Calculated properties

With r2SCAN+rVV10, we obtain for Zn-site Si (Si_Zn) in ZnTe in F-43m, cubic a QTAIM charge of the Si atom with the defect in the +2 charge state of 0.80 e, a QTAIM charge of the Si atom with the defect in the +1 charge state of 0.58 e, a QTAIM charge of the Si atom with the defect in the 0 charge state of 0.47 e and a QTAIM charge of the Si atom with the defect in the -2 charge state of 0.12 e.
Calculations on a top Si atom (originally bonded to 4 O) carrying 3 tfac (the surface has 3 H on its O atoms; tfac = trifluoroacetylacetonate) on a-SiO₂ carrying 1.4 free OH nm⁻² (cell area 1.45 nm²) with r2SCAN+rVV10 (remark: another bridge of the slab opens too; crowded by its periodic images; one patch of a glass that a learned potential made; the site is in a strained three-membered ring; the surface is metastable, as it has a lower form) yield a q_Bader(Si) of 3.37 e, a total Bader charge on the ligands of -2.49 e, an outward movement of the Si atom of 2.81 Å, a shortest bond distance from the Si atom to the surface of 1.67 Å and a remaining back-bond count of the Si atom to the surface of 1.
With r²SCAN, we obtain for In-site Si (Si_In) in ZnInGaO₄ in R3m, rhombohedral a QTAIM charge of the Si atom with the defect in the +1 charge state of 3.27 e.
With r²SCAN, we obtain for Ta-site Si (Si_Ta) in B-Ta₂O₅ a QTAIM charge of the Si atom with the defect in the +3 charge state of 3.32 e and a QTAIM charge of the Si atom with the defect in the -1 charge state of 3.32 e.
Calculations on interstitial Si in ScAl7N8 in Cm (an ordered alloy) with r²SCAN (remark: this charge state isn't settled) yield a QTAIM charge of the Si atom with the defect in the +2 charge state of 1.60 e, a QTAIM charge of the Si atom with the defect in the -1 charge state of -0.60 e and a QTAIM charge of the Si atom with the defect in the -2 charge state of -1.17 e.
Calculations on Al-site Si (Si_Al) in zinc-blende AlP with r²SCAN yield a QTAIM charge of the Si atom with the defect in the +1 charge state of 1.99 e.
Calculations on interstitial Si in AlSb in F-43m with r2SCAN+rVV10 yield a QTAIM charge of the Si atom with the defect in the +2 charge state of -0.05 e, a QTAIM charge of the Si atom with the defect in the +1 charge state of -0.39 e, a QTAIM charge of the Si atom with the defect in the 0 charge state of -0.82 e and a QTAIM charge of the Si atom with the defect in the -2 charge state of -1.65 e.
Calculations on In-site Si (Si_In) in wurtzite InN in P6₃mc, hexagonal with r²SCAN yield a QTAIM charge of the Si atom with the defect in the +1 charge state of 3.10 e.
With r²SCAN, we obtain for F-site Si (Si_F) in fluorite CaF₂ a QTAIM charge of the Si atom with the defect in the -2 charge state of -1.80 e and a QTAIM charge of the Si atom with the defect in the -3 charge state of -2.41 e.
With LAK, we obtain for substitutional Si on the Ti site in the Ti₃AlC(001)/m-HfO₂(001)/Ti₃AlC(001) metal–insulator–metal stack (on a site coordinated to 4 Al + 1 C + 1 O in the electrode plane adjoining interface 1, at an areal concentration of 7.5×10¹³ cm⁻²) (remark: one site in one model; includes another atom's leaving its site) a Bader partial charge of Si of -0.64 e.
Calculations on Si on Sn's site in rutile SnO2 in P42/mnm with r²SCAN yield a QTAIM charge of the Si atom with the defect in the 0 charge state of 3.29 e.
Calculations on Si at an interstitial site (Siᵢ) in t-ZrO₂ with r²SCAN (remark: the guest may have taken a host atom's site) yield a QTAIM charge of the Si atom with the defect in the 0 charge state of 2.08 e.
Calculations on Si at an interstitial site (Siᵢ) in 3R-MoS₂ with r2SCAN+rVV10 yield a QTAIM charge of the Si atom with the defect in the +2 charge state of 1.52 e and a QTAIM charge of the Si atom with the defect in the 0 charge state of 1.50 e.
With r²SCAN, we obtain for Si at an interstitial site (Siᵢ) in CuAu-ordered GaAlAs₂ in P-4m2, tetragonal (ordered alloy) (remark: the guest may have taken a host atom's site) a QTAIM charge of the Si atom with the defect in the +4 charge state of 1.19 e.
With r2SCAN+rVV10, we obtain for Si on Te's site in α-As2Te3 in C2/m (on the 4i site with 3 As neighbours at a mean 2.82 Å) a QTAIM charge of the Si atom with the defect in the 0 charge state of 0.56 e and a QTAIM charge of the Si atom with the defect in the -2 charge state of 0.58 e.
Calculations on interstitial Si in HfO2 in Pca21 with r²SCAN yield a QTAIM charge of the Si atom with the defect in the +4 charge state of 3.32 e, a QTAIM charge of the Si atom with the defect in the +2 charge state of 2.08 e, a QTAIM charge of the Si atom with the defect in the 0 charge state of 0.93 e, a QTAIM charge of the Si atom with the defect in the -2 charge state of -0.18 e and a QTAIM charge of the Si atom with the defect in the -4 charge state of -1.15 e.